Compound; Symmetry; Case; Functional; Remark; Result
V5CrGa2; I4/mmm; -; r²SCAN; -; Weiss constant θ 241 K
Ba2ZnHfS5; Cmc21; -; r2SCAN with spin–orbit coupling; The undoped crystal's own electrons and holes change the coefficient by 10 μV/K or more up to 10¹⁸ per cm³ at 900 K, and the second set's often at heavier doping and lower temperature too. Those values hang on the gap, and on giving electrons and holes the same relaxation time. r2SCAN usually makes a gap too narrow. HSE06 gives these bands a gap of 1.90 eV; thermoelectric power of the undoped crystal at 600 K with density-of-states scattering -982 μV K⁻¹
KTaP2O6(P2O7); P212121; native potassium interstitial, in the growth that favours it most; r2SCAN with HSE06 band edges; further charges may be stable; E_form (EF at midgap) 0.15 eV
BaAlNbO5; C2/c; Nb on Al's site, in the growth that favours it most; r2SCAN with HSE06 band edges; further charges may be stable; E_form (EF at midgap) -2.71 eV
ZrIrPtZn; I-4m2; -; r²SCAN; -; "Ir NQCC (absolute value) 148 MHz; maximum iridium nuclear quadrupole resonance (NQR) frequency 73.9 MHz; principal component of the electric field gradient at the platinum site 12.5 ×10²¹ V/m²; EFG asymmetry (Pt) 0.00"
Ca4Ir6O19; I23; -; r²SCAN; -; absolute value of the spin moment μS at the Ir site (SOC included) 0.42 μB
NiRhO2; R-3m; -; r²SCAN; -; Weiss constant θ -332 K
Ti5Fe4Pd; P4/mmm; -; r2SCAN with spin–orbit coupling; -; "MAE/V -0.19 MJ/m³; MAE -0.042 meV per magnetic atom"
FeN; Pmmn; -; r2SCAN shifted to the HSE06 gap; -; linear absorption coefficient (direct transitions, 589 nm) 7.7 per μm
VFe2Ni9; P4/mmm; -; r2SCAN with spin–orbit coupling; -; "MAE/V -0.50 MJ/m³; MAE -0.068 meV per magnetic atom"
amorphous ZrO2; -; interstitial Ni, mean over sites; HSE06; "this method failed its lab check; a learned potential made the glass; the carrier often lies away from the defect"; "E(+4/+3) - E_VBM 1.33 eV; E_CBM - E(+4/+3) 3.88 eV; E(+4/+2) - E_VBM 1.05 eV; E_CBM - E(+4/+2) 4.16 eV"
Fe2Co5Ir; I4/mmm; 193Ir Mössbauer spectrum; r²SCAN; -; "quadrupole splitting ΔEQ of Ir 0.00 mm/s; principal component of the electric field gradient at the iridium site -0.025 ×10²¹ V/m²; EFG asymmetry (Ir) 0.00"